r²SCAN gives polar orthorhombic (Pca21) ZrO2 with Y on 6.25% of the cation sites and Ta on 6.25% of the cation sites (stress-free, one quasi-random Zr28Y2Ta2O64 cell) (remark: not checked against measurements) a VRH bulk modulus of 200 GPa and a shear modulus G (VRH) of 104 GPa.